Calculated properties

Q: What does DFT (r2SCAN) give for Cu substituting for Ge at the 30° Shockley partial in Ge [Fd-3m] (Burgers vector 1/6⟨112⟩, line along ⟨110⟩, glide plane (111), core structure: glide set, with its core atoms paired along the line, one defect per 16.1 Å of line)?
A: The shortest interatomic distance to Cu at the core in charge state -1 is 2.36 angstrom, the Löwdin atomic charge of Cu at the dislocation core (defect charge state -1) is 0.78 e, the core-centre distance of the minimum-energy site, charge -1 is 2.1 angstrom and the Voronoi excess volume, before segregation, of its most favourable core site at charge -1 is 8.5 %.

Q: What does ωB97M-V/C-PCM//B3LYP-D4 give for Si–O bond cleavage in Si(OH)3-OSi(OH)3 (SiO2 cluster model) by HF with H3PO4 in aqueous solution (3 more waters included explicitly, 1 mol dm⁻³ etchant with its components already associated, proceeds associatively) (remark: this method missed its lab check; in ωB97M-V/SMD it lies below a neighboring minimum, so is no barrier from that side)?
A: The TS2 free energy referenced to the free reactants (H-transfer step, T = 25 °C) is 32.0 kJ mol⁻¹.

Task: estimate the PBEsol ΔSCF on r²SCAN+rVV10 geometries result for a Hf atom (bonded to 4 N, and to 2 Ir of the surface) of intact adsorbed Hf(NMe2)4 on pristine Ir(111) (0.98 nm⁻² coverage) (remark: its lab check passed, but had no case like this; its calibration, in a metal, may not carry over; less sure for a transition metal in a compound).
Answer: Hf 4f7/2 XPS peak position on a Fermi-referenced binding-energy scale calibrated with one measured line 14.87 eV

Task: estimate the scalar-relativistic PBE0 result for a pair of neutral Ti and Cu atoms in vacuum (lowest-lying state found, classical elastic scattering, repulsive part of the interaction, vs. relative kinetic energy) (remark: not checked against measurements).
Answer: σMT(E = 100 eV) 3.18 Å², σMT(E = 300 eV) 1.93 Å², σMT(E = 1000 eV) 1.03 Å² and σMT(E = 3000 eV) 0.531 Å²

Q: What does ωB97X-D3(BJ) give for the gas-phase abstraction Ru(cymene)(tmm) + OH → Ru(cyclo[C(CH(CH3)2)CHCHC(CH2)CHCH])(tmm) + H2O (cymene: p-cymene, tmm: trimethylenemethane)?
A: The entropy change from separated reactants to the transition state on the doublet potential energy surface at 298 K and 1 bar is -165.0 J/(mol K) and the ZPE contribution to ΔH‡ relative to the separated reactants on the doublet surface is 0.5 kJ mol⁻¹.

Task: estimate the r²SCAN+rVV10 result for AlHMe2 adsorbed on bare α-Al2O3(0001) (coverage 0.73 per nm², reacted: split into AlCH3 (on O), H (on Al) and CH3 (on Al), 1 Al-H and 1 Al-C bonds opened).
Answer: shortest bond from adsorbate C to surface Al 1.95 angstrom, shortest bond from adsorbate Al to surface O 1.81 angstrom and shortest bond from adsorbate H to surface Al 1.59 angstrom

Task: estimate the B2GP-PLYP-D3(BJ)//ωB97X-D3(BJ) result for the NH2⁻ + Rh(OAc)2 fragmentation channel in DEA to gaseous Rh(NH2)(OAc)2 (remark: not checked against measurements).
Answer: 0 K thermochemical limit for the reaction 1.34 eV

Q: What does B3LYP-D4/C-PCM give for the fifth intermediate in the aqueous cleavage of the Si-N bond of Si(NH2)3-NHSi(OH)3 (a cluster model of silicon nitride) by acid hydrolysis with H3O⁺ (3 further explicit waters, etchant at 1 mol/L, associative path; at this point: adduct)?
A: The Si–N(leaving group) distance is 2.040 angstrom, the length of the new Si-O bond is 1.671 angstrom and the angle between the newly bound group and the leaving group at the reaction center is 91 °.

Q: What does a mean-field microkinetic model on r²SCAN+rVV10//rev-vdW-DF2 (worse than guessing on published processes) give for rhodium thermal ALD on Rh(211), metal precursor dicarbonyl(cyclopentadienyl)rhodium(I), co-reactant HCOOH (doses: 10 Pa for 2 s then 100 Pa for 10 s, with 5 s purges) (remark: this model missed its lab check; every site acts as a step edge in the model; the precursor already loosens a ligand as it lands; the model has no sink for the precursor's carbon, so any that stays limits growth; the slab's lower magnetic state isn't used)?
A: The ALD window lower temperature limit, 50–400 °C scan is 375 °C.

Q: What does r²SCAN+rVV10//rev-vdW-DF2 give for the reaction cyclo[CCHCHCHCHCH]* → CHCHCHCHCHC* on Si-terminated C49-TiSi2(021) (axes a < c < b) (remark: not checked against measurements)?
A: The ΔE of reaction with adsorbates at infinite separation is 0.25 eV.

Task: estimate the rev-vdW-DF2 result for adsorbed SiCl4 on bare Co(0001) (coverage 1.19 per nm², reacted: split into SiCl2 (on Co) and 2 × Cl (on Co), 2 Si-Cl bonds opened) (remark: the same calculation in r2SCAN+rVV10 missed its lab check; other products may be lower).
Answer: adsorption energy of the reacted state relative to the gas-phase molecule (negative if exothermic) -2.56 eV

Task: estimate the DFT (r2SCAN) result for P6_3mc GaN with a substitutional Si_Ga concentration of 9.2×10²⁰ cm⁻³ (2.08% of Ga sites) (periodic neutral impurities, r2SCAN lattice of the undoped host, spin-orbit coupling neglected) (remark: the same calculation in HSE06 missed its lab check).
Answer: Burstein–Moss shift ΔEBM (undoped host, rigid bands, same electron concentration) 1.330 eV, optical effective mass of the undoped host in the rigid-band approximation at the same electron concentration 0.420 m_e and rigid-band unscreened plasma energy of the pristine host at equal electron density 1.73 eV

Q: What does r²SCAN+rVV10 give for a single Ir adatom on monolayer h-BN (unreacted with the surface) (remark: this method missed its lab check)?
A: The adsorption energy relative to the isolated gas-phase atom (positive = exothermic) is 1.06 eV.

Q: What does CCSD(T)//ωB97X-D3(BJ) give for the electron-induced ion-pair dissociation of gaseous Co(C2H4)2 into C2H4⁺ and Co(C2H4)⁻ (remark: not checked against measurements; a ground state's spin is unsure)?
A: The 0 K thermochemical limit for the reaction is 11.87 eV.

Task: estimate the DFT (r2SCAN) result for CPbTi2 MAX phase (remark: not checked against measurements).
Answer: fraction of the Fermi surface area on open sheets 94 % and fraction of the total Fermi surface area in closed electron pockets 6 %

Task: estimate the optB88-vdW//rev-vdW-DF2 result for the reaction HCl* → Cl* + H* on Si-terminated ZrSi2(021) (axes c < a < b) (remark: not checked against measurements).
Answer: ΔE of reaction with adsorbates at infinite separation -1.99 eV

Task: estimate the DFT (r2SCAN) result for an In atom (neighbours O at 2.01, 2.02, 2.13, 2.30 and 2.46 Å; nearest metal Zn at 3.18 Å; 3.83 Å from the defect) at interstitial H (charge +1; as a hydroxyl; nearest metals Ga at 2.3 Å, Ga at 2.7 Å, In at 2.8 Å, Zn at 2.9 Å and In at 3.0 Å) in a-InGaZnO4 obtained at a quenching rate of 3 K ps⁻¹ (remark: such values missed their lab check, which had only other elements; a learned potential made the glass; includes a lasting rearrangement of the glass).
Answer: quadrupole coupling constant C_Q of ¹¹⁵In -324 MHz and electric-field-gradient (EFG) asymmetry η 0.87

Task: estimate the DFT (r2SCAN) result for an O atom (bonded to 2 In and 1 Ga; to 2 In and 2 Ga without the defect; 2.52 Å from the defect) at interstitial H (charge -1; as a hydroxyl; nearest metals Ga at 2.3 Å, In at 2.6 Å, Ga at 2.7 Å, In at 3.0 Å and Ga at 3.5 Å) in amorphous InGaO_x (In/Ga = 2/1) (remark: such values missed their lab check; a learned potential made the glass; it may ionize in a larger cell; metals trap two of the electrons, and in HSE06 such forms are almost never as stable as charge +1; includes a lasting rearrangement of the glass).
Answer: C_Q (e²qQ/h) of ¹⁷O 5.11 MHz and electric-field-gradient (EFG) asymmetry η 0.44

Task: estimate the r²SCAN-D4//ωB97X-D3(BJ) result for the gas-phase dissociative ionization e⁻ + Al(NEtMe)2 → Al(NEtMe)⁺ + NEtMe + 2 e⁻ (remark: not checked against measurements).
Answer: 0 K thermochemical limit for the reaction 9.65 eV

Q: What does scalar-relativistic r²SCAN give for a pair of neutral N and Sc atoms in vacuum (head-on approach along the lowest potential curve found, at the stated c.m. energy) (remark: not checked against measurements)?
A: The classical turning point at 3000 eV is 0.2089 angstrom.

Task: estimate the PBEsol (partly with r²SCAN force constants) + T-matrix and Boltzmann transport result for a carbon-for-aluminum substitution (C_Al) in w-AlN (direction-averaged, neutral charge state, spin S = 1/2, off-site carbon, concentration 1x10^20 cm^-3) (remark: the same calculation in r2SCAN missed its lab check; leaves out scattering by the defect's spin or reorientation).
Answer: relative decrease in lattice thermal conductivity κL at 300 K 44 % and additional thermal resistivity at 300 K 2.5 m K/kW

Task: estimate the HSE06 on r²SCAN+rVV10 geometries result for yttrium-doped wurtzite GaN (8.33% of cation sites) (film orientation (0001), -2% biaxial strain, Ga44Y4N48 simulation cell, one quasi-random structure) (remark: this method missed its lab check).
Answer: calculated Eg (counting any defect levels) 3.3 eV

Task: estimate the DFT-PBEsol result for a niobium-for-cobalt substitution (Nb_Co) in FeSi-type CoSi (remark: not checked against measurements).
Answer: lowest principal value of the force dipole tensor (positive when it dilates the crystal) 17.9 eV, second-largest principal component of the elastic dipole tensor (positive if the defect expands the lattice) 17.9 eV and elastic dipole tensor, max. principal value (> 0 for expansion) 23.0 eV

Q: What does ωB97M-V//ωB97X-D3(BJ) give for the gas-phase dissociation SnCl3(OMe)⁻ → SnCl3⁻ + OCH3 (remark: not checked against measurements)?
A: The ΔE_diss(0 K) is 1.15 eV.